First-principles data

Compound  Symmetry  Theory  Result
Ba₄Ta₂WO₁₂  R3m  r²SCAN  centroid of the Ba-projected phonon DOS 107 cm-1; centroid of the Ta-projected phonon DOS 181 cm-1; centroid of the W-projected phonon DOS 188 cm-1; centroid of the O-projected phonon DOS 414 cm-1
ZnCoIrO6  P-31c  r²SCAN+U  centroid of the Zn-projected phonon DOS 146 cm-1; centroid of the Co-projected phonon DOS 318 cm-1; centroid of the Ir-projected phonon DOS 195 cm-1; centroid of the O-projected phonon DOS 470 cm-1
ZrRuIrGa  F-43m  r²SCAN  centroid of the Zr-projected phonon DOS 209 cm-1; centroid of the Ru-projected phonon DOS 175 cm-1; centroid of the Ir-projected phonon DOS 128 cm-1; centroid of the Ga-projected phonon DOS 167 cm-1
CoPdPt2O6  Cmmm  r²SCAN+U  centroid of the Co-projected phonon DOS 169 cm-1; centroid of the Pd-projected phonon DOS 221 cm-1; centroid of the Pt-projected phonon DOS 204 cm-1; centroid of the O-projected phonon DOS 529 cm-1
CoB  Pnma  r²SCAN  centroid of the Co-projected phonon DOS 256 cm-1; centroid of the B-projected phonon DOS 580 cm-1
LaCu₂In  Fm-3m  r²SCAN  centroid of the La-projected phonon DOS 117 cm-1; centroid of the Cu-projected phonon DOS 85 cm-1; centroid of the In-projected phonon DOS 98 cm-1
erbium cobaltite  Pnma  r²SCAN+U  centroid of the Er-projected phonon DOS 142 cm-1; centroid of the Co-projected phonon DOS 332 cm-1; centroid of the O-projected phonon DOS 480 cm-1
KErO₂  R-3m  r²SCAN  centroid of the K-projected phonon DOS 149 cm-1; centroid of the Er-projected phonon DOS 141 cm-1; centroid of the O-projected phonon DOS 375 cm-1
Ba₂Mn₂OSe₂F₂  I4/mmm  r²SCAN  centroid of the Ba-projected phonon DOS 102 cm-1; centroid of the Mn-projected phonon DOS 142 cm-1; centroid of the O-projected phonon DOS 307 cm-1; centroid of the Se-projected phonon DOS 124 cm-1; centroid of the F-projected phonon DOS 232 cm-1
alpha-Ce(SO₄)₂·4H₂O  -  r²SCAN+rVV10  centroid of the Ce-projected phonon DOS 153 cm-1; centroid of the H-projected phonon DOS 1639 cm-1; centroid of the S-projected phonon DOS 669 cm-1; centroid of the O-projected phonon DOS 466 cm-1
Al₂BiAs  I-42d  r²SCAN+rVV10  centroid of the Al-projected phonon DOS 281 cm-1; centroid of the Bi-projected phonon DOS 86 cm-1; centroid of the As-projected phonon DOS 167 cm-1
YRhO₃  Pnma  r²SCAN  centroid of the Y-projected phonon DOS 180 cm-1; centroid of the Rh-projected phonon DOS 244 cm-1; centroid of the O-projected phonon DOS 445 cm-1
Sr2CoWO6  P21/c  r²SCAN+U  centroid of the Sr-projected phonon DOS 129 cm-1; centroid of the Co-projected phonon DOS 212 cm-1; centroid of the W-projected phonon DOS 196 cm-1; centroid of the O-projected phonon DOS 416 cm-1
Zn2P2S7  C2  r²SCAN  centroid of the Zn-projected phonon DOS 139 cm-1; centroid of the P-projected phonon DOS 401 cm-1; centroid of the S-projected phonon DOS 257 cm-1
Ca2ScMoO6  P21/c  r²SCAN+U  centroid of the Ca-projected phonon DOS 205 cm-1; centroid of the Sc-projected phonon DOS 291 cm-1; centroid of the Mo-projected phonon DOS 258 cm-1; centroid of the O-projected phonon DOS 406 cm-1
monoclinic barium carbonate  -  r²SCAN  centroid of the Ba-projected phonon DOS 101 cm-1; centroid of the C-projected phonon DOS 996 cm-1; centroid of the O-projected phonon DOS 470 cm-1
Sr2Cu(PO4)2  C2/m  r²SCAN  centroid of the Sr-projected phonon DOS 133 cm-1; centroid of the Cu-projected phonon DOS 218 cm-1; centroid of the P-projected phonon DOS 640 cm-1; centroid of the O-projected phonon DOS 498 cm-1
LaAl₄  I4/mmm  r²SCAN  centroid of the La-projected phonon DOS 88 cm-1; centroid of the Al-projected phonon DOS 237 cm-1
L21 Co₂TiSi  -  r²SCAN  centroid of the Co-projected phonon DOS 209 cm-1; centroid of the Ti-projected phonon DOS 280 cm-1; centroid of the Si-projected phonon DOS 314 cm-1
CaTe3O8  C2/c  r²SCAN  centroid of the Ca-projected phonon DOS 209 cm-1; centroid of the Te-projected phonon DOS 204 cm-1; centroid of the O-projected phonon DOS 437 cm-1
BaYMn₂O₅  P4/nmm  r²SCAN+U  centroid of the phonon DOS 285 cm-1; Debye temperature from the mean lattice vibrational frequency 546 K; largest gap in the phonon spectrum 0 cm-1; E_ZPE 53.0 meV/atom; specific heat c_v at 298 K 0.451 J/g·K
Mg₄Ir₇As₆  Im-3m  r²SCAN  centroid of the Mg-projected phonon DOS 209 cm-1; centroid of the Ir-projected phonon DOS 112 cm-1; centroid of the As-projected phonon DOS 203 cm-1
YZr₄O₉  P1  r²SCAN  centroid of the Y-projected phonon DOS 194 cm-1; centroid of the Zr-projected phonon DOS 214 cm-1; centroid of the O-projected phonon DOS 425 cm-1
Sc₅Sb₃S  P6₃/mcm  r²SCAN  centroid of the Sc-projected phonon DOS 186 cm-1; centroid of the Sb-projected phonon DOS 120 cm-1; centroid of the S-projected phonon DOS 260 cm-1